Calculated properties

We ran r2SCAN meta-GGA on Cu$_{2}$ThAs$_{2}$ (Pnma) and found that its V/N is 18.8 Å^3/atom.